We ran DFT (PBEsol) on WZ AlAs (11-20) (16.0 Å thick film) and found that its electron affinity (EA) is 3.91 eV. As measured, AlAs (F-43m) has an electron affinity of 3.5 eV (approximate value).
When BaAg2S2 (11-20) [P-3m1] (4.4 Å thick film) is calculated with HSE06@PBE, the electron affinity (EA) is 2.44 eV.
When a (10-10) slab of ZnS (approx. thickness 10 Å, Se instead of the outermost S) is calculated with DFT (PBE), the electron affinity (EA) is 3.75 eV.
When B1 MgO (001) (10.4 Å thick film) is calculated with r2SCAN meta-GGA, the electron affinity (EA) is 1.08 eV. In experiments on MgO (Fm-3m), the electron affinity is 0.85 eV.
We ran DFT (PBE) on ordered Hf0.5Ti0.5O2 (100) [P-421m] (9.3 Å thick film) and found that its electron affinity (EA) is 4.62 eV.
We ran DFT (PBE) on CsBSe3 (001) [P21/c] (11.8 Å thick film) and found that its electron affinity (EA) is 3.04 eV.
When a sheet of α-SnO [P4/nmm] (2 layers) is calculated with vdW-DF-cx, the electron affinity (EA) is 3.38 eV. Experimentally, SnO (P4/nmm) has an electron affinity of 3.8 eV (printed film about 4 nm thick, UPS).
We ran TPSS on ordered Sc0.5In0.5N (11-20) [P3m1] (7.1 Å thick film) and found that its electron affinity (EA) is 3.09 eV.
We ran HSE06@PBE on a sheet of Ga2TeSe [P63mc] (3 layers) (remark: doubtful) and found that its electron affinity (EA) is 4.47 eV.
We ran DFT (PBE) on the (010) surface of GeSi2C2Sn [Cm] (3.5 Å film) and found that its electron affinity (EA) is 3.68 eV.
We ran DFT (PBEsol) on the (11-20) surface of InGaPAs [P3m1] (4.1 Å film) and found that its electron affinity (EA) is 3.84 eV.
We ran DFT (PBE) on ordered In0.5Ga0.25Al0.25Sb (010) [Cm] (11.4 Å thick film) and found that its electron affinity (EA) is 4.03 eV.